Q: What does transition-state theory on r2SCAN+rVV10 (no better than guessing on published processes) give for the initial uptake of bis(cyclopentadienyl)ruthenium after the inhibitor ethanol (100 Pa; a layer with a one-molecule gap in each cell wherever it stays) on bare TiN(100) versus amorphous Si3N4 with 4.3 NH2 and 4.3 NH per nm² (precursor at 10 Pa) (remark: this method missed its lab check on sticking probabilities; first steps on ideal surfaces, not a film's selectivity; one patch of a glass that a learned potential made; the limits are for a further step that takes 1 s or no time; the slab has a lower form; this approach missed its lab check on selectivity; uptake on Si3N4 is rough; uptake on TiN(100) may be too low)?
A: The lower limit of lg(r_TiN(100)/r_Si₃N₄) at 150 °C is -8.3, the lower limit of lg(r_TiN(100)/r_Si₃N₄) at 250 °C is -9.0, the lower limit of lg(r_TiN(100)/r_Si₃N₄) at 350 °C is -9.4, the upper bound of the log10 uptake-rate ratio of TiN(100) to Si₃N₄ at 150 °C is 2.7, the upper bound of the log10 uptake-rate ratio of TiN(100) to Si₃N₄ at 250 °C is 2.3 and the upper bound of the log10 uptake-rate ratio of TiN(100) to Si₃N₄ at 350 °C is 2.1.